Simulation summary

* Ga4O9Sc2 (space group P-3c1, No. 165): HSE06 with spin-orbit coupling where it matters, at 300 K electron density-of-states effective mass (HSE06) 0.37 m0